At the r²SCAN ΔSCF on r²SCAN+rVV10 geometries level, an N atom (in C6H4N3; bonded to C and N, and to Hf of the surface) of reacted benzotriazole (split into C6H4N3 (on Hf) and H (on O)) on clean m-HfO2(-111) (coverage 0.76 per nm²) (remark: not checked against measurements; other products may be lower) shows a core-level N 1s binding-energy shift (relative to N bonded to N and C in gaseous benzotriazole) of -0.77 eV, an initial-state part of the N 1s shift (relative to N bonded to N and C in gaseous benzotriazole) of 0.86 eV and a final-state (screening) part of the N 1s shift (relative to N bonded to N and C in gaseous benzotriazole) of -1.63 eV.